First-principles data

crystal  symmetry  method  result
orthorhombic InCr2V2Te8  Imm2, no. 44  r2SCAN+rVV10  sizes of spin moments (with spin-orbit coupling, Cr) 3.12 μB; sizes of spin moments (with spin-orbit coupling, V) 1.98 μB; sizes of spin moments (with spin-orbit coupling, Te) 0.17 μB; net spin moment (with spin-orbit coupling) 9.21 μB per formula unit
hexagonal VNi3Pt3  P6_3/m, no. 176  DFT-r2SCAN  sizes of spin moments (with spin-orbit coupling, V) 0.41 μB; sizes of spin moments (with spin-orbit coupling, Ni) 0.75 μB; sizes of spin moments (with spin-orbit coupling, Pt) 0.15 μB; net spin moment (with spin-orbit coupling) 2.03 μB per formula unit
monoclinic Rb3NpS4  P2/c, no. 13  r2SCAN+rVV10  sizes of spin moments (with spin-orbit coupling, Np) 2.22 μB; sizes of spin moments (with spin-orbit coupling, S) 0.12 μB
CuU2Si2O10(OH)2·6H2O  P-1  r2SCAN+U  sizes of spin moments (with spin-orbit coupling, Cu) 0.76 μB; net spin moment (with spin-orbit coupling) 1.00 μB per formula unit
orthorhombic Sc6CoPt5  Cmmm, no. 65  DFT-r2SCAN  sizes of spin moments (with spin-orbit coupling, Co) 1.69 μB
tetragonal YCmV2O8  I-4m2, no. 119  DFT-r2SCAN  sizes of spin moments (with spin-orbit coupling, Cm) 6.22 μB; net spin moment (with spin-orbit coupling) 6.83 μB per formula unit
orthorhombic Hf3Co4Si4  Immm, no. 71  DFT-r2SCAN  sizes of spin moments (with spin-orbit coupling, Co) 0.56 μB; net spin moment (with spin-orbit coupling) 1.88 μB per formula unit
monoclinic Tl3PuCl6  P2_1/c, no. 14  r2SCAN+rVV10  sizes of spin moments (with spin-orbit coupling, Pu) 4.53 μB; net spin moment (with spin-orbit coupling) 4.85 μB per formula unit
benavidesite (Pb4MnSb6S14)  -  DFT-r2SCAN  sizes of spin moments (with spin-orbit coupling, Mn) 4.25 μB
rhombohedral Cd3MnI8  R-3m, no. 166  r2SCAN+U+rVV10  sizes of spin moments (with spin-orbit coupling, Mn) 4.64 μB
monoclinic Tl3AgU2S6  C2/m, no. 12  r2SCAN+rVV10  sizes of spin moments (with spin-orbit coupling, U) 1.76 μB
monoclinic Tl2MnBr4  P2_1/m, no. 11  r2SCAN+U+rVV10  sizes of spin moments (with spin-orbit coupling, Mn) 4.38 μB
tetragonal Rb2CuAuF6  I4/mmm, no. 139  DFT-r2SCAN  sizes of spin moments (with spin-orbit coupling, Cu) 0.68 μB; sizes of spin moments (with spin-orbit coupling, Au) 0.43 μB
Co2Ni2Ir  C2/m  DFT-r2SCAN  sizes of spin moments (with spin-orbit coupling, Co) 2.04 μB; sizes of spin moments (with spin-orbit coupling, Ni) 0.80 μB; sizes of spin moments (with spin-orbit coupling, Ir) 0.78 μB; net spin moment (with spin-orbit coupling) 6.10 μB per formula unit
orthorhombic V3Co2Pt3  Pmmm, no. 47  DFT-r2SCAN  sizes of spin moments (with spin-orbit coupling, Co) 1.51 μB
Na3Ni2PtO6  C2/m  r2SCAN+U  sizes of spin moments (with spin-orbit coupling, Ni) 1.59 μB; sizes of spin moments (with spin-orbit coupling, Pt) 0.18 μB; net spin moment (with spin-orbit coupling) 3.06 μB per formula unit
orthorhombic BaSrMnTe3  Pnma, no. 62  r2SCAN+rVV10  sizes of spin moments (with spin-orbit coupling, Mn) 4.29 μB
monoclinic MgNiNpO6  C2/c, no. 15  r2SCAN+U  sizes of spin moments (with spin-orbit coupling, Ni) 0.98 μB
monoclinic Th8HfS17  C2/m, no. 12  DFT-r2SCAN  sizes of spin moments (with spin-orbit coupling, Hf) 0.18 μB; net spin moment (with spin-orbit coupling) 1.09 μB per formula unit
monoclinic Li3CeTh2Se6  C2/m, no. 12  DFT-r2SCAN  sizes of spin moments (with spin-orbit coupling, Ce) 1.08 μB
monoclinic TlFe2PdBr8  Cm, no. 8  r2SCAN+U+rVV10  sizes of spin moments (with spin-orbit coupling, Pd) 0.98 μB; net spin moment (with spin-orbit coupling) 7.00 μB per formula unit
Tl2CuF4  I4/mmm  DFT-r2SCAN  sizes of spin moments (with spin-orbit coupling, Cu) 0.74 μB
orthorhombic CsNiUSe3  Cmcm, no. 63  r2SCAN+rVV10  sizes of spin moments (with spin-orbit coupling, Ni) 0.79 μB; sizes of spin moments (with spin-orbit coupling, U) 1.79 μB; net spin moment (with spin-orbit coupling) 0.91 μB per formula unit
tetragonal VIr2Zn  P4/mmm, no. 123  DFT-r2SCAN  sizes of spin moments (with spin-orbit coupling, V) 0.61 μB; net spin moment (with spin-orbit coupling) 0.63 μB per formula unit